Calculated properties

V2Pt3Pd [Pmm2] by HSE12 -> N(E) within ~0.4 eV of E_F 0.467 states/eV per atom
monoclinic AgAuICl [Cm, #8] by PBEsol -> mass density 5.916 g/cm^3, average nearest-neighbor distance 2.405 angstrom, lattice constant a 7.938 angstrom, cell parameter along the b axis 5.062 angstrom, cell parameter along the c axis 6.529 angstrom, angle between the a and c axes of the conventional cell 91.47 deg
rock salt SrO, +0.8% biaxial strain in the (001) plane by HSE06 -> calculated smallest direct gap 4.873 eV; vs experiment: unstrained SrO (NaCl structure, Fm-3m): smallest direct gap 5.79 eV (2 K, at X)
tetragonal AuCu2AsTe4 [I-42m, #121] by PBEsol+D3 (remark: doubtful: it includes the strain energy of another functional's geometry) -> formation enthalpy 0.07 eV per atom
cubic ZrAuCu4 [F-43m, #216], +0.8% biaxial strain in the (111) plane by HSE06 -> N(E) within ~0.2 eV of E_F 0.414 states/eV per atom, strain-induced change in total energy 1.527 meV atom⁻¹, average in-plane stress (tensile positive) 2.124 GPa
rhombohedral ScCd3AlO6 [R3m, #160], at 4 GPa by PBEsol -> average volume per atom 12.8 Å^3/atom
tetragonal LiBaSeH [P4/nmm, #129] by r2SCAN -> formation enthalpy -1.27 eV per atom
NiRu3Co4 [C222] by PBEsol -> formation enthalpy 0.14 eV per atom
NbCu2Ag [P4/mmm] by PBEsol -> formation enthalpy 0.10 eV per atom
tetragonal Sr2SbBr [I41/amd, #141] by MS-B86bl -> formation enthalpy -1.51 eV per atom
tetragonal HfZr2TiO8 [P-42m, #111] by evGW@r²SCAN -> calculated smallest direct gap 6.194 eV
orthorhombic NaGaH4 [Cmcm, #63] by GAM -> static dielectric constant κ 7.1